## Li2BaTiO4 (space group I-42m), +1.5% uniaxial strain along [001], other dimensions held
LDA results
calculated smallest valence-to-conduction band gap at the same k-point: 4.693 eV

## AgZn2GaSe4 (space group I-42m), +2.4% uniaxial strain along [110]
MS0 results
calculated smallest valence-to-conduction band gap at the same k-point: 1.043 eV

## monoclinic ordered Ga₀.₂₅Al₀.₇₅N (space group Cm), -1.5% equibiaxial strain in (001)
PET-OMAD-S (machine-learned potential) results
elastic strain energy: 5.607 meV per atom
mean in-plane normal stress in the tension-positive convention: -5.736 GPa

## tetragonal ZrNbGe₂Sb₂ (space group P4mm), -2% equibiaxial strain in (001)
r2SCAN results
remark: without LO-TO splitting
ω_max(Γ): 246 cm⁻¹

## tetragonal intermetallic LuZnGa₂ (space group P4/mmm)
PBEsol results
ρ_0λ averaged over transport directions: 13.35 10⁻¹⁶ Ω m²
basal-plane resistivity scaling figure of merit (ρ_0λ): 14.00 10⁻¹⁶ Ω m²
ρ_0 × λ (∥ c): 12.21 10⁻¹⁶ Ω m²
Voigt-Reuss-Hill Poisson ratio ν_VRH: 0.213
longitudinal acoustic velocity (polycrystalline average): 4.248 km/s
transverse acoustic velocity v_T in polycrystalline form: 2.566 km/s

## MgHgTe2 (space group P3m1), on the lattice of CdHgTe2
r2SCAN results
calculated energy band gap: 0.6 eV

## tetragonal intermetallic LaIr₂Zn₂ (space group I4/mmm)
MACE-MPA-0 (machine-learned potential) results
remark: without LO-TO splitting
ω_max(Γ): 219 cm⁻¹

## tetragonal LaZn₃Ge (lanthanum zinc germanide) (space group I4mm)
PET-OMat-S (machine-learned potential) results
remark: without LO-TO splitting
ω_max(Γ): 217 cm⁻¹

## tetragonal Lu₂AgO₂ (lutetium silver oxide) (space group I4/mmm)
r2SCAN results
electronic DOS in a window of about ±0.4 eV centered on the Fermi energy: 0.160 states/eV per atom
maximum phonon frequency at Γ (simulation cell): 624.0 cm⁻¹

## tetragonal intermetallic CoPt₈ (space group I4/mmm), +0.75% equibiaxial strain in (001)
HSE06 results
net magnetic moment μ: 0.6 μ_B/atom

## WTiSi2C4 (space group P3m1)
MACE-MPA-0 (machine-learned potential) results
remark: doubtful: the cell is unstable against strain in DFT
elastic tensor component C44: 47.73 GPa
Voigt-Reuss-Hill Poisson ratio ν_VRH: 0.319
longitudinal acoustic velocity (polycrystalline average): 6.707 km/s
transverse acoustic velocity v_T in polycrystalline form: 3.455 km/s
elastic Debye temperature θ_D: 507.2 K

## orthorhombic BaAl₂Se₂Te₂ (space group Cccm), uniaxially strained by +2% along [100], zero transverse strain
HSE06 results
calculated smallest valence-to-conduction band gap at the same k-point: 3.362 eV

## cubic KTlZn₂F₆ (potassium thallium zinc fluoride) (space group Fm3̄m)
optB88-vdW results
remark: doubtful
harmonic average of the effective mass of holes over crystal directions: 1.488 m_0

## tetragonal Sc₂InYN₄ (scandium indium yttrium nitride) (space group P4mm)
r2SCAN results
average electron effective mass: 0.31 m_0

## tetragonal intermetallic AuCu₃Hg₄ (space group P4/mmm), lattice parameters set to AuCu₃Zn₄ values
SG4 results
electronic DOS in a window of about ±0.2 eV centered on the Fermi energy: 0.226 states/eV per atom

## tetragonal Ti₂Ge (titanium germanide) (space group I4/mcm), lattice parameters set to Hf₂Ge values
LDA results
electronic DOS in a window of about ±0.2 eV centered on the Fermi energy: 0.667 states/eV per atom

## hexagonal intermetallic Zr₃Pb (space group P6₃/mmc)
PBEsol results
remark: doubtful: the cell is unstable against strain in DFT
elastic tensor component C11: 24.46 GPa
elastic tensor component C12: 218.7 GPa
elastic tensor component C13: 70.54 GPa
elastic tensor component C33: 185.3 GPa
elastic tensor component C44: 23.61 GPa

## hexagonal GaBNAs (space group P6̄m2)
LDA (VWN) results
calculated smallest valence-to-conduction band gap at the same k-point: 0.385 eV

## tetragonal BeSiP₂ (space group I4̄2d)
PBEsol results
calculated smallest valence-to-conduction band gap at the same k-point: 1.017 eV

## rhombohedral Pb₃CdS₂Se₂ (space group R3m)
PET-OMat-S (machine-learned potential) results
elastic tensor component C44: 23.82 GPa
Voigt-Reuss-Hill Poisson ratio ν_VRH: 0.340
longitudinal acoustic velocity (polycrystalline average): 3.183 km/s
transverse acoustic velocity v_T in polycrystalline form: 1.569 km/s
elastic Debye temperature θ_D: 175.2 K

## CuAlI4 (space group I-4)
WC results
remark: doubtful: it includes the strain energy of another functional's geometry
formation enthalpy: -0.7 eV/atom

## monoclinic ordered RbKSe₀.₇₅S₀.₂₅ (space group Pm)
HSE06 results
volumetric mass density: 2.978 g cm⁻³
average nearest-neighbour interatomic distance: 3.302 Å
lattice parameter a: 8.525 Å
unit cell dimension b: 5.130 Å
c: 9.783 Å
conventional unit cell angle β: 90.38 °

## rhombohedral CaLa₂SnO₆ (calcium lanthanum tin oxide) (space group R3)
HSE06 results
calculated smallest valence-to-conduction band gap at the same k-point: 5.806 eV

## RuAuO3 (space group Pmmm)
PBEsol results
electronic DOS in a window of about ±0.2 eV centered on the Fermi energy: 0.415 states/eV per atom